α-cristobalite SiO2(101) slab bearing 4.9 single silanols (≡Si-OH) per square nanometer of surface, band of the bend of OH bonded to Si (the lower in wavenumber of 2 such; one mode per cell) at the reacting site before the step O-Ru(EtCp)* + N2H4 → O-Ru(NHNH2)* + EtCpH (earlier: Ru(EtCp)(dmpd) binds at O-H and loses dmpd as Hdmpd; dmpd = 2,4-dimethylpentadienyl), 1.6 nm² cell
functional: DFT (PBEsol)
remark: not checked against measurements; another conformer than in r2SCAN+rVV10
I_IR per cell (E ⊥ surface): 8.5 km/mol

NH2/NH-terminated β-Si3N4(0001) (6.0 NH2 nm⁻², 6.0 NH nm⁻²), band of the twist of NH2 bonded to Hf and Si (mixed with the N-N stretch of NH2 bonded to Hf and N; wag of NH2 bonded to Hf and N; the higher in wavenumber of 2 such; 2 modes per cell) at the reacting site after the step N-HfCl3* + N2H4 → N-HfCl2(NHNH2)* + HCl (earlier: HfCl4 binds at N-H and loses Cl as HCl), 1.5 nm² cell
functional: rev-vdW-DF2
remark: not checked against measurements; the product may have lower forms
I_IR per cell (E ⊥ surface): 4.9 km/mol